Compound & Space group & Functional & Theoretical largest spacing between adjacent energy levels near the Fermi level [eV] & Theoretical E_gap (HOMO-LUMO) [eV] \\
\hline
lithium chromium sulfide LiCrS2 & C2/m & revPBE & 1.139 & 1.139 \\
WMo3Te8 & Pmm2 & HSE06@PBE & 1.117 & 1.117 \\